Calculations on In3Sc2Ca (P4/mmm, no. 123) with vdW-DF-cx yield a density of states N(E) averaged over approximately EF ± 0.2 eV of 0.761 states/eV per atom.

Calculations on ZnCa3O4 (I4/mmm, no. 139) with vdW-DF yield a minimum optical phonon frequency ω_min at the Γ point (imaginary modes negative) of -159.1 cm-1.

Calculations on ReW2 (Cmmm, no. 65) with MACE-MPA-0 (machine-learned potential) yield a bulk elastic modulus of 352 GPa.

Calculations on BiSnO2I (I4mm, no. 107) with DFT (LDA) yield a volume per atom of 21 Å3/atom.